Calculated properties

compound  symmetry  case  functional  result
SrIrBN  P4/nmm  P substituting for N, on 1 of 8 sublattice sites  mBEEF  density of states within about 0.4 eV of the Fermi level 0.483 states/eV per atom
Ta10Ge7  P-31m  Zn substituting for Ge (6-fold site), on 1 of 14 sublattice sites  PBEsol  density of states within about 0.4 eV of the Fermi level 0.464 states/eV per atom
NbWCo4  P-3m1  -  r2SCAN+SOC  density of states within about 0.4 eV of the Fermi level 1.409 states/eV per atom
Au6CuIn3  R-3  -  BEEF-vdW  density of states within about 0.4 eV of the Fermi level 0.311 states/eV per atom
HfZr4Se7Te3  P3m1  neutral vacant Zr site (site 4 of 4), 45 atoms per supercell  r2SCAN+D3(BJ)  density of states within about 0.4 eV of the Fermi level 0.329 states/eV per atom
Co3Te4  R-3m  -  r2SCAN+rVV10  density of states within about 0.4 eV of the Fermi level 0.654 states/eV per atom; spin polarisation near the Fermi level -27.11 %; largest spin moment on one atom 1.342 μB
VPt2S4Te2  P-1  neutral Te on the vanadium site, 36 atoms per supercell  vdW-DF  density of states within about 0.4 eV of the Fermi level 0.295 states/eV per atom; spin polarisation near the Fermi level 50.08 %; net spin moment of the cell 4.777 μB; largest spin moment on one atom 1.824 μB
LaPdAg2In4  R-3m  -  r2SCAN  density of states within about 0.4 eV of the Fermi level 0.404 states/eV per atom
Ir4In3Sn3  P2/m  -  OFR2  density of states within about 0.4 eV of the Fermi level 0.376 states/eV per atom
CrPt5As  P4/mmm  Au substituting for Pt (12-fold site), on 1 of 20 sublattice sites  PBEsol  density of states within about 0.4 eV of the Fermi level 0.746 states/eV per atom; spin polarisation near the Fermi level 66.94 %; net spin moment of the cell 13.48 μB; largest spin moment on one atom 3.037 μB
shandite-type Pd3Pb2Se2  -  -  HSE06  density of states within about 0.4 eV of the Fermi level 0.274 states/eV per atom
ZrTi3N  Pm-3m  neutral Zr on the Ti site, 40 atoms per supercell  PBEsol  density of states within about 0.4 eV of the Fermi level 0.930 states/eV per atom